Calculated properties

Q: What does r2SCAN meta-GGA give for C substituting for Si, plus added H, near the SiO<sub>2</sub>/4H-SiC(11-20) interface (2.3 Å into the 4H-SiC from interface 1) (remark: one site in one model; its depth differs with its charge; the same calculation in HSE06 missed its lab check)?
A: The (+1/0) charge transition level above the VBM of 4H-SiC is 0.99 eV.